{"formula": "amorphous HfO2 with 6.7 OH per nm², carrying the product of Mo(CO)6 → Mo(CO)5* + CO", "case": "reaction Mo(CO)5* + H2 → Mo(CO)4(H2)* + CO, 1.19 nm² cell", "xc": "HSE06-D3(BJ)//r²SCAN+rVV10", "remark": "not checked against measurements; one patch of a glass that a learned potential made", "reaction energy to the adsorbed products, relative to the separated reactants [eV]": 0.57, "reaction energy from the separated reactants to the separated products [eV]": 1.01, "desorption energy E_des of the gas-phase product [eV]": 0.44}